Crystal, Space group, System, Method, Remark, Result
a-InZnO (In:Zn = 2:1), -, "O atom (bonded to 3 In and 1 Zn at 2.03 to 2.20 Å), no defects, quench #8", LAK on r²SCAN geometries, such values missed their lab check; a learned potential made the glass, ¹⁷O C_Q -2.52 MHz
a-GaZnO (Ga:Zn = 1:1), -, "Zn atom (bonded to 4 O at 1.89 to 2.14 Å), no defects, quench #3", r²SCAN with semicore states, such values missed their lab check; a learned potential made the glass, ⁶⁷Zn NQCC (C_Q) 18.3 MHz
Si replacing one Ge atom in isolated 1L puckered GeS, -, -, rev-vdW-DF2, "a lower bound, as the guest's own compounds aren't counted; not checked against measurements", formation energy at q = 0 under germanium-rich conditions with diamond-cubic silicon as the Si source 0.55 eV; formation energy at q = 0 under sulfur-rich conditions with diamond-cubic silicon as the Si source 0.09 eV
intermediate of the gas-phase protolysis WH2Cp2 + PH3 → WH2(PH2)Cp + CpH, -, "singlet state, reacting bonds present: old W–C and new W–P only", ωB97M-V//ωB97X-D3(BJ), not checked against measurements, "H(298 K) − ΣH(free reactants, 298 K) 149.2 kJ mol⁻¹"
TiB2, P6/mmm, Cr_i diffusion, optB86b-vdW on r²SCAN geometries, not checked against measurements; may not be converged with the cell's size, "formation energy of the highest transition state for Cr migration, referenced to bulk Cr 9.69 eV"
amorphous In-Zn oxide (In:Zn = 1:1), -, "In atom (neighbours O at 2.09, 2.11, 2.22, 2.25, 2.27 and 2.47 Å; nearest metal Zn at 3.12 Å; 3.2 Å from the defect) at interstitial H (charge +1; as a hydroxyl; nearest metals In at 2.6 Å, Zn at 2.6 Å, In at 2.6 Å, In at 2.7 Å and In at 3.2 Å)", HSE06 ΔSCF on r²SCAN geometries, "not checked against measurements; a learned potential made the glass; without the cell's charged background, about 0.2 eV higher per unit of positive charge", core-electron binding energy shift ΔCEBE of In 3d from the In mean in the defect-free film 0.20 eV
zincite (ZnO), -, "Si on the Zn site paired with a missing Zn atom, charge 0, C1 symmetry, local vibrational mode: the 2nd highest of 5 found about its light atoms, mainly a stretch of O-Si", HSE06 at r²SCAN's lattice, "its lab check passed, but had no case like this; further local modes may be missing", ν_harm 830 cm-1
Zn4SeS3, P-43m, "Fe on the Zn site, chemically ordered alloy", DFT-HSE06, less sure for a partly filled d or f shell; the host's gap may be too narrow; this method missed its lab check, trap level Et − Ev (+/0) 0.56 eV; trap depth Ec − Et (+/0) 2.48 eV